Q: What does DFT (r2SCAN) give for ZrO2 in the polar orthorhombic Pca2_1 structure doped with Ge at 3.12% of cation sites and containing uncompensated O vacancies at 3.12% of O sites (stress-free, one quasi-random Zr31GeO62 cell, single domain, axis 1 the long one and 3 along the polarization as counted from fluorite) (remark: not checked against measurements)?
A: The e33 is -1.44 C/m2, the e31 is -1.84 C/m2, the e32 is -2.00 C/m2, the e15 is -0.27 C/m2 and the e24 is 0.71 C/m2.

Task: estimate the DFT (r2SCAN) result for interstitial H in amorphous In-Zn oxide (In:Zn = 1:1) (charge -1, with H bonded to In at 1.88 Å, In at 1.98 Å, and 2.46 Å from the nearest O) (remark: a learned potential made the glass; this method's wavenumbers just missed their lab check).
Answer: highest harmonic vibrational frequency of H 1332 1/cm and net charge on H by Bader partitioning -0.44 e

Q: What does rev-vdW-DF2 give for CH3N(CH3)CH2CN(CH3)CH3/Co(0001)?
A: The sum of net atomic Bader charges over the adsorbate is -0.39 e, the adsorption-induced work function shift Δφ for a surface area of 0.85 nm² per adsorbate is -1.78 eV and the wavenumber of the stiffest harmonic adsorbate mode is 3005 1/cm.

Task: estimate the DFT (PBEsol) result for a 3-atom Ti cluster on Si(111), with one H on each top Si atom (lowest form found, including any reaction with the surface) (remark: the same calculation in r2SCAN+rVV10 missed its lab check; it reacts with the surface, and a lower structure may well be missing).
Answer: binding energy per atom relative to isolated adatoms (positive = bound) 1.49 eV, formation energy per atom with respect to bulk metal 0.82 eV and mean adsorption energy per atom relative to free atoms (positive = exothermic) 5.00 eV

Task: estimate the DFT (r2SCAN) result for In substituting for B at an intrinsic stacking fault (ISF) on (111) in BN in F-43m, no. 216 (charge 0).
Answer: Bader charge of In at the site nearest the fault plane 1.70 e, dNN(In), site closest to fault plane 1.915 Å, Bader charge on In in the bulk-like region far from the fault 1.68 e, In nearest-neighbour distance far from the fault plane 1.913 Å and ΔV_rel at a site remote from the fault plane 15.9 Å3

Task: estimate the B2GP-PLYP-D3(BJ)//ωB97X-D3(BJ) result for the gas-phase dissociative electron attachment e⁻ + SiMe(NH2)3 → Si(NH2)3⁻ + CH3 (remark: not checked against measurements).
Answer: thermodynamic energy threshold E_thr at 0 K 3.26 eV

Task: estimate the DFT (r2SCAN) result for an In atom (bonded to 6 O; 2.56 Å from the defect) at interstitial H (charge -1; as a hydroxyl; nearest metals Zn at 2.4 Å, Zn at 2.5 Å, In at 2.6 Å, Zn at 3.0 Å and Ga at 3.4 Å) in InGaZnO4 (amorphous) (remark: not checked against measurements; a learned potential made the glass; metals trap two of the electrons, and in HSE06 such forms are almost never as stable as charge +1; without the cell's charged background, about 0.2 eV higher per unit of positive charge; with the core hole its sign may differ).
Answer: initial-state chemical shift of the In 1s binding energy from its mean in the defect-free film -0.14 eV and initial-state chemical shift of the In 1s XPS binding energy from the same atom's defect-free value -0.51 eV

Q: What does DFT (r2SCAN) give for layered hexagonal phase of AlN containing lithium at 4.17% and vanadium at 4.17% of the cation sites, constrained to stay flat (stress-free, one quasi-random Al44Li2V2N48 cell) (remark: not checked against measurements)?
A: The energy referenced to the wurtzite polymorph is 170.3 meV per formula unit.

Q: What does r2SCAN+rVV10 give for EtCOOH adsorbed on bare Rh(111) (coverage 1.01 per nm², intact)?
A: The adsorbate charge state from Bader charge analysis (net charge, electron gain negative) is 0.01 e and the adsorption-induced work function change is -1.03 eV.

Q: What does r2SCAN molecular dynamics give for the recoil ejection of O from the surface of initially bare TiN(100), then modified (N replaced by O: 5.6 per nm²) (kick along the outward normal to the O atom, which has 5 O-Ti bonds to the surface and lies 0.16 Å below the highest atom, 0.71 nm² cell at 0 K, one trajectory after a recoil of 9.549 eV)?
A: The normal kinetic energy of the O atom at 5.07 fs is 9.06 eV, the normal kinetic energy of the O atom at 10.37 fs is 7.82 eV, the normal kinetic energy of the O atom at 15.19 fs is 6.33 eV, the normal kinetic energy of the O atom at 21.84 fs is 4.36 eV, the normal kinetic energy of the O atom at 29.98 fs is 2.88 eV and the normal kinetic energy of the O atom at 38.12 fs is 2.11 eV.

Task: estimate the ωB97M-V//ωB97X-D3(BJ) result for the gas-phase dissociation SnMeCl2⁺ → SnMeCl⁺ + Cl (remark: not checked against measurements).
Answer: energy of dissociation at 0 K 3.28 eV

Q: What does hybrid DFT (HSE06) give for Sb-doped polar orthorhombic Hf0.5Zr0.5O2 (Pca2₁) with Sb on 18.8% of cation sites and charge-compensating vacancies on 4.69% of O sites (stress-free, one quasi-random Hf13Zr13Sb6O61 cell)?
A: The mean static dielectric constant at fixed strain is 25.8, the clamped static relative permittivity along a (long axis) is 23.1, the clamped static relative permittivity along b is 26.6 and the ε33^S (static, polar axis c) is 27.6.